{"compound": "Rh(111) slab with a single Zn-for-Rh substitution at 4.3 Å depth", "method": "rev-vdW-DF2", "remark": "this method missed its lab check on pure metals", "substitution energy (Zn taken from solid Zn, Rh returned to solid Rh) [eV]": -0.23}
{"compound": "gas-phase EI fragmentation pathway GaHCl₂ + e⁻ → GaCl₂ + H⁺ + 2e⁻", "method": "CCSD(T)//ωB97X-D3(BJ)", "remark": "not checked against measurements", "thermochemical threshold energy at 0 K [eV]": 16.93}
{"compound": "amorphous oxide of Ga and Zn in the atomic ratio 1:5", "system": "Zn atom (bonded to 4 O; 2.39 Å from the defect) at interstitial H (charge -1; as a hydroxyl; nearest metals Zn at 2.4 Å, Zn at 2.4 Å, Zn at 2.6 Å, Zn at 2.6 Å and Zn at 2.7 Å)", "method": "r2SCAN", "remark": "such values missed their lab check; a learned potential made the glass; metals trap two of the electrons, and in HSE06 such forms are almost never as stable as charge +1; includes a lasting rearrangement of the glass", "quadrupole coupling C_Q of ⁶⁷Zn [MHz]": -14.6, "field-gradient asymmetry η": 0.66}
{"compound": "gaseous AlCl2(OSiH3)", "system": "name: dichloro(siloxo)aluminium", "method": "binary-encounter-Bethe (BEB) theory on Hartree-Fock orbitals with an ωB97M-V threshold", "remark": "not checked against measurements", "total electron-impact ionization cross section at 100 eV [Å²]": 12.9, "total electron-impact ionization cross section at 200 eV [Å²]": 10.1, "total electron-impact ionization cross section at 500 eV [Å²]": 5.83, "total electron-impact ionization cross section at 1000 eV [Å²]": 3.51}
{"compound": "tetragonal P42/nmc ZrO₂ with La and Mo substituting 6.25% and 3.12% of the cations, respectively", "system": "cell and ions relaxed to zero stress, single Zr₂₉La₂MoO₆₄ SQS cell", "method": "r2SCAN+rVV10", "effective coordination number of O": 3.2, "mean bond length of O [Å]": 2.144}
{"compound": "diamond cubic Si", "space_group": "Fd-3m", "system": "Bi on Si's site next to interstitial N, charge +1, Cs symmetry, local vibrational mode: the 2nd highest of 3", "method": "r2SCAN", "harmonic wavenumber [cm-1]": 771, "harmonic wavenumber (64-site cell, one k-point) [cm-1]": 775, "harmonic wavenumber (¹⁵N in place of ¹⁴N at the defect's N) [cm-1]": 753}
{"compound": "TiO₂(101) (anatase, clean surface)", "system": "ordered monolayer of the thiol C11H24S (R-SH → RS* + H*, R = undecyl, H* on a surface anion), coverage 2.58 molecules nm⁻², 1 per surface cell", "method": "rev-vdW-DF2", "remark": "this kind of calculation missed its lab check; such tilts were far too large; protons moved, so the layer isn't quite the equation's product", "tilt of the tails from the surface normal [degrees]": 62}
{"compound": "single Zn_Si defect 4.4 Å beneath the Si-terminated (111) surface of C54-TiSi₂", "system": "lattice constants ordered a < b < c", "method": "BEEF-vdW on rescaled rev-vdW-DF2 geometries", "remark": "the same calculation in rev-vdW-DF2 missed its lab check on pure metals; the clean surface is partly reconstructed", "substitution energy (Zn taken from solid Zn, Si returned to solid Si) [eV]": 0.95}
{"compound": "TaAs", "space_group": "I4₁md, no. 109", "system": "suspended 1.24 nm diameter [100]-oriented nanowire, 24-atom Ta₁₂As₁₂ repeat unit", "method": "PBEsol on rescaled r2SCAN geometries", "remark": "not checked against measurements; partly reconstructed from the ideal cut", "excess energy over the bulk crystal (0 K) [eV/atom]": 0.745, "excess energy per nominal surface area (0 K) [J/m²]": 2.16}
{"compound": "amorphous mixed oxide of indium, gallium and zinc in the atomic proportions 2:1:3", "system": "Ga atom (neighbours O at 1.84, 1.85 and 1.86 Å; H at 1.61 Å; nearest metal In at 3.03 Å; 1.61 Å from the defect) at an O vacancy holding two H (charge 0; as two H on metals; the missing O was bonded to 1 In, 1 Ga and 2 Zn; nearest metals Ga at 1.9 Å, Zn at 2.1 Å, Zn at 2.1 Å, In at 2.4 Å and Zn at 3.3 Å)", "method": "LAK ΔSCF on r2SCAN geometries", "remark": "not checked against measurements; a learned potential made the glass", "core-level Ga 2p binding-energy shift (relative to its element's mean in the defect-free film) [eV]": 0.09}
{"compound": "the gas-phase addition MoO2F2 + CH3OH → Mo(OHCH2O)(OH)F2", "method": "r2SCAN-D4 on a saddle from the learned potential OrbMol-v2", "remark": "not checked against measurements; DFT didn't confirm this saddle", "transition-state electronic energy relative to the separated reactants (singlet path) [kJ/mol]": 256.7}
{"compound": "clean Mo(110)", "system": "ordered monolayer of the alkyne C14H26 (R-C≡CH → RCC* + ½ H2, R = dodecyl), coverage 3.58 molecules nm⁻², 1 per surface cell", "method": "rev-vdW-DF2", "remark": "this kind of calculation missed its lab check; such changes were mostly too negative", "change in work function on coating [eV]": -0.85}